amorphous InGaZnO4 of low density (4.75 g/cm³), O atom (bonded to 2 Ga and 1 Zn; 2.89 Å from the defect) at an O vacancy holding two H (charge 0; as two H on metals; the missing O was bonded to 1 In, 1 Ga and 1 Zn; nearest metals Ga at 2.0 Å, Zn at 2.2 Å, In at 2.2 Å, Ga at 3.0 Å and Zn at 3.7 Å)
functional: DFT (r2SCAN)
remark: not checked against measurements; a learned potential made the glass; with the core hole its sign may differ
initial-state O 1s binding-energy shift (relative to its element's mean in the defect-free film): 0.50 eV
initial-state O 1s binding-energy shift (relative to the same atom without the defect): 0.04 eV

Ir(CH<sub>2</sub>CCH<sub>2</sub>)(CO)<sub>3</sub>(ads) on Ir(211)
functional: rev-vdW-DF2
remark: this method missed its lab check; some starts fell apart, so it may be short-lived
formation energy (against Ir(s), CH4(g), H2O(g) and H2(g)): 5.37 eV